Simulation summary

silicon-I, complex of a substitutional arsenic impurity and nitrogen in an interstitial position, charge 0, Cs symmetry, local vibrational mode: the 2nd highest of 3
functional: PBEsol at r2SCAN's lattice
harmonic mode frequency ω (64-site supercell, Brillouin zone sampled at one point): 659 cm^-1

otherwise H-terminated Ge(110), band of the symmetric C-H stretch of CH3 bonded to Si (one mode per cell) at the reacting site after the step SiH3CH3(g) → SiH2CH3* + H* (at two bonded surface atoms (bare Ge and bare Ge)), simulation cell of 1.4 nm²
functional: r2SCAN+rVV10
remark: the product may have lower forms
harmonic vibrational frequency: 3017 cm^-1
anharmonic wavenumber estimated from a Morse potential: 2889 cm^-1
harmonic band position after H → D exchange: 2165 cm^-1

HfO2 (Pca21), interstitial H, charge -1, C1 symmetry, local vibrational mode: the 2nd highest of 3
functional: r²SCAN
harmonic frequency: 1337 cm^-1
harmonic mode frequency ω (96-site supercell, Brillouin zone sampled at one point): 1359 cm^-1
harmonic frequency with the defect's H replaced by D: 967 cm^-1

β-Si3N4(0001) with NH2 and NH coverages of 6.0 and 6.0 nm⁻², band of the scissor of NH2 bonded to Si (one mode per cell) at the reacting site after the step N-MoCl4* + NH3 → N-MoCl3(NH2)* + HCl (earlier: MoCl5 binds at N-H and loses Cl as HCl; one surface proton had also moved), simulation cell of 1.5 nm²
functional: PBEsol
remark: such values missed their lab check in r2SCAN+rVV10; the product may have lower forms
harmonic vibrational frequency: 1448 cm^-1

gaseous SrBr2, name: strontium dibromide
functional: ωB97X-D3(BJ)
harmonic frequency ω_1 (of 3 modes, lowest first): 12 cm^-1
harmonic frequency ω_2 (of 3 modes, lowest first): 177 cm^-1
harmonic frequency ω_3 (of 3 modes, lowest first): 266 cm^-1

(101)-oriented alpha-cristobalite SiO2 with 4.9 surface OCH3 sites per nm², band of the symmetric C-H stretch of CH3 bonded to O (8 modes per cell), simulation cell of 1.6 nm²
functional: rev-vdW-DF2
remark: such values missed their lab check in r2SCAN+rVV10
intensity-weighted band centre (harmonic): 2916 cm^-1

GaN(10-10) slab with a single H adsorbed on every top-layer N and a single OH on every top-layer Ga, band of the N-H stretch of weakly hydrogen-bonded NH bonded to three Ga (6 modes per cell), simulation cell of 1.0 nm²
functional: r2SCAN+rVV10
intensity-weighted band centre (harmonic): 3347 cm^-1
harmonic band position after H → D exchange: 2445 cm^-1

anatase (titanium dioxide), complex of hydrogen in an interstitial position and hydrogen in an interstitial position, charge +2, C2h symmetry, local vibrational mode: the highest of 4, shared by the defect's H and H
functional: PBEsol at r2SCAN's lattice
harmonic frequency: 3413 cm^-1

gaseous InO2, name: indium dioxide
functional: ωB97X-D3(BJ)
harmonic frequency ω_1 (of 4 modes, lowest first): 161 cm^-1
harmonic frequency ω_2 (of 4 modes, lowest first): 166 cm^-1
harmonic frequency ω_3 (of 4 modes, lowest first): 595 cm^-1
harmonic frequency ω_4 (of 4 modes, lowest first): 844 cm^-1

gaseous PtF2⁻, doublet, anion of: platinum difluoride
functional: ωB97X-D3(BJ)
harmonic frequency ω_1 (of 4 modes, lowest first): 132 cm^-1
harmonic frequency ω_2 (of 4 modes, lowest first): 136 cm^-1
harmonic frequency ω_3 (of 4 modes, lowest first): 534 cm^-1
harmonic frequency ω_4 (of 4 modes, lowest first): 557 cm^-1

CaF2 (Fm-3m), O on F's site next to a vacancy of F, charge 0, C2v symmetry, local vibrational mode: the 3rd highest of 3
functional: HSE06 at r2SCAN's lattice
remark: may lie within the host's longitudinal optical band
harmonic frequency: 448 cm^-1

disilicon dinitride oxide (Cmc2_1), complex of antisite oxygen on the nitrogen sublattice and hydrogen in an interstitial position, charge 0, C1 symmetry, local vibrational mode: the 2nd highest of 2, a bend or wag of H across its bond to Si, in a phonon gap
functional: RPBE at r2SCAN's lattice
remark: its lab check passed, but had no case like this
harmonic frequency: 805 cm^-1

IGZO (P2/m), complex of a nitrogen-on-oxygen substitution and hydrogen in an interstitial position, Ga and Zn ordered in rows, charge 0, Cs symmetry, local vibrational mode: the highest of 3, mainly a stretch of N-H
functional: RPBE at r2SCAN's lattice
harmonic frequency: 3433 cm^-1

4H-silicon carbide, complex of a titanium-on-silicon substitution and hydrogen in an interstitial position, 4H polytype, charge +1, Cs symmetry, local vibrational mode: the highest of 2, mainly a stretch of C-H
functional: PBEsol at r2SCAN's lattice
remark: rough, as the stretch pulls hard on its neighbours
harmonic frequency: 3002 cm^-1

gaseous GeCl2, name: germanium dichloride
functional: ωB97X-D3(BJ)
harmonic frequency ω_1 (of 3 modes, lowest first): 165 cm^-1
harmonic frequency ω_2 (of 3 modes, lowest first): 400 cm^-1
harmonic frequency ω_3 (of 3 modes, lowest first): 423 cm^-1

gaseous RuFCl2⁺, triplet, cation of: dichlorofluororuthenium
functional: ωB97X-D3(BJ)
remark: a ground state's spin is unsure
harmonic frequency ω_1 (of 6 modes, lowest first): 78 cm^-1
harmonic frequency ω_2 (of 6 modes, lowest first): 129 cm^-1
harmonic frequency ω_3 (of 6 modes, lowest first): 169 cm^-1
harmonic frequency ω_4 (of 6 modes, lowest first): 492 cm^-1
harmonic frequency ω_5 (of 6 modes, lowest first): 527 cm^-1
harmonic frequency ω_6 (of 6 modes, lowest first): 793 cm^-1

gaseous BBrI2⁺, doublet, rearranged, cation of: bromodiiodoborane
functional: ωB97X-D3(BJ)
harmonic frequency ω_1 (of 6 modes, lowest first): 113 cm^-1
harmonic frequency ω_2 (of 6 modes, lowest first): 120 cm^-1
harmonic frequency ω_3 (of 6 modes, lowest first): 244 cm^-1
harmonic frequency ω_4 (of 6 modes, lowest first): 296 cm^-1
harmonic frequency ω_5 (of 6 modes, lowest first): 592 cm^-1
harmonic frequency ω_6 (of 6 modes, lowest first): 973 cm^-1

gaseous BHBr⁻, singlet, anion of: bromohydridoboron
functional: ωB97X-D3(BJ)
harmonic frequency ω_1 (of 3 modes, lowest first): 392 cm^-1
harmonic frequency ω_2 (of 3 modes, lowest first): 960 cm^-1
harmonic frequency ω_3 (of 3 modes, lowest first): 2265 cm^-1

gaseous LaCl2I⁺, doublet, cation of: dichloroiodolanthanum
functional: ωB97X-D3(BJ)
harmonic frequency ω_1 (of 6 modes, lowest first): 38 cm^-1
harmonic frequency ω_2 (of 6 modes, lowest first): 68 cm^-1
harmonic frequency ω_3 (of 6 modes, lowest first): 124 cm^-1
harmonic frequency ω_4 (of 6 modes, lowest first): 162 cm^-1
harmonic frequency ω_5 (of 6 modes, lowest first): 336 cm^-1
harmonic frequency ω_6 (of 6 modes, lowest first): 387 cm^-1

gaseous IrFCl2⁻, doublet, anion of: dichlorofluoroiridium
functional: ωB97X-D3(BJ)
harmonic frequency ω_1 (of 6 modes, lowest first): 94 cm^-1
harmonic frequency ω_2 (of 6 modes, lowest first): 103 cm^-1
harmonic frequency ω_3 (of 6 modes, lowest first): 183 cm^-1
harmonic frequency ω_4 (of 6 modes, lowest first): 348 cm^-1
harmonic frequency ω_5 (of 6 modes, lowest first): 387 cm^-1
harmonic frequency ω_6 (of 6 modes, lowest first): 558 cm^-1